DFT results

Calculations on NbTi$_3$O$_8$ (Pmm2) (-1.2% biaxial strain in the (010) plane) with r2SCAN meta-GGA yield an a of 3.812 angstrom, a unit-cell edge length b of 6.157 angstrom, a unit-cell parameter c of 8.841 angstrom, a mass density of 2.917 g/cm^3, an average nearest-neighbor distance ⟨d$_{NN}$⟩ of 1.869 angstrom and a minimum first-shell coordination distance d$_{min}$ of Ti of 1.795 angstrom.